First-principles data

PBE predicts that the (11-20) surface of RhCo in R-3m (5.3 Å film) has a mean distance to the nearest neighbour of 2.480 Å, a distance between the film's outermost nuclei of 3.906 Å and a shortest distance between two atoms of 2.442 Å.
r2SCAN+D3(BJ) gives a sheet of α-AgF2 in Pbca (2 layers) a mean distance to the nearest neighbour of 2.064 Å, a height between the outermost atoms of 4.341 Å and a mean spacing of the layers of 2.911 Å.
r2SCAN gives the (11$\bar{2}$0) surface plane of CuCrS$_2$ (copper chromium disulfide) in R3m, No. 160 (3.5 Å film) a mean distance to the nearest neighbour of 2.223 Å, a distance between the film's outermost nuclei of 2.028 Å and a shortest distance between two atoms of 2.195 Å.
PBEsol predicts that a (110) film of NiAl (about 10 Å thick, with Sn for the outermost Al) has a mean distance to the nearest neighbour of 2.459 Å, a height between the outermost atoms of 8.987 Å and a distance from a replaced site to the nearest atom of the rest of the film of 2.542 Å.
PBEsol gives the (100) surface plane of Al$_3$PAs$_2$ in I$\bar{4}$m2, No. 119 (9.9 Å film) a mean distance to the nearest neighbour of 2.399 Å, a distance between the film's outermost nuclei of 8.465 Å and a shortest distance between two atoms of 2.339 Å.
rev-vdW-DF2 predicts that a 2D form of PbSnO$_2$ in P4/nmm, No. 129 (2 layers) has a mean distance to the nearest neighbour of 2.279 Å, a height between the outermost atoms of 7.607 Å and a mean spacing of the layers of 5.266 Å.
PBEsol gives the (10$\bar{1}$0) surface plane of CaMgO$_2$ in R$\bar{3}$m, No. 166 (5.5 Å film) a mean distance to the nearest neighbour of 2.024 Å, a distance between the film's outermost nuclei of 5.170 Å and a shortest distance between two atoms of 1.886 Å.
PBEsol predicts that the (110) surface plane of α-elemental tantalum (13.9 Å film) has a mean distance to the nearest neighbour of 2.791 Å, a distance between the film's outermost nuclei of 11.41 Å and a shortest distance between two atoms of 2.767 Å.
PBEsol predicts that a (101) film of Ta2Si (about 10 Å thick, with Pb for the outermost Si) has a mean distance to the nearest neighbour of 2.600 Å, a height between the outermost atoms of 9.587 Å and a distance from a replaced site to the nearest atom of the rest of the film of 2.849 Å.
PBEsol predicts that the (0001) surface of hcp Mg in P63/mmc (10.3 Å film) has a mean distance to the nearest neighbour of 3.172 Å, a distance between the film's outermost nuclei of 7.833 Å and a shortest distance between two atoms of 3.169 Å.
PBEsol gives the (100) surface of Si5C in Imm2 (3.5 Å film) a mean distance to the nearest neighbour of 1.961 Å, a distance between the film's outermost nuclei of 2.691 Å and a shortest distance between two atoms of 1.794 Å.
PBEsol gives the (001) surface plane of Zr$_2$N in P4$_2$/mnm, No. 136 (8.2 Å film) a mean distance to the nearest neighbour of 2.160 Å, a distance between the film's outermost nuclei of 6.336 Å and a shortest distance between two atoms of 2.072 Å.
PBE gives the (11$\bar{2}$0) surface plane of AlIn$_4$As$_5$ in R3m, No. 160 (6.5 Å film) a mean distance to the nearest neighbour of 2.607 Å, a distance between the film's outermost nuclei of 4.914 Å and a shortest distance between two atoms of 2.447 Å.
r2SCAN gives the (11$\bar{2}$0) surface plane of AlGaInAs$_3$ in P3m1, No. 156 (6.2 Å film) a mean distance to the nearest neighbour of 2.470 Å, a distance between the film's outermost nuclei of 4.862 Å and a shortest distance between two atoms of 2.420 Å.
PBEsol predicts that the (100) surface plane of Ta$_2$AsP in Imm2, No. 44 (6.7 Å film) has a mean distance to the nearest neighbour of 2.478 Å, a distance between the film's outermost nuclei of 5.363 Å and a shortest distance between two atoms of 2.368 Å.
PBEsol gives the (110) surface plane of HfTi$_2$CN$_2$ in I4/mmm, No. 139 (6.6 Å film) a mean distance to the nearest neighbour of 2.084 Å, a distance between the film's outermost nuclei of 4.585 Å and a shortest distance between two atoms of 1.991 Å.